Formula	Symmetry	Theory	Mean distance from the Hf site to its 8 nearest neighbours [Å]
HfTiTe6	Pm	rVV10	3.036